DFT results

Task: estimate the r2SCAN result for brittle cleavage along a (101̄0) sheet of C solutes occupying Al lattice sites in AlN (P6₃mc, No. 186) (B4 structure, planar density of carbon atoms 1.62/nm², equivalent to 1 in 4 primitive cells of the plane, zero net cell charge, atomic layers 1.79 Å apart at the cleavage plane, each half ending in Al and N) (remark: not checked against measurements; may depend on the slab's thickness).
Answer: relaxed ΔW_sep per C atom (bulk-to-surface E_seg, negative if embrittling) -3.75 eV, relative change in relaxed W_sep vs. the pure crystal -20.1 % and Griffith work of fracture after relaxation (both fracture surfaces together) 3.87 J/m²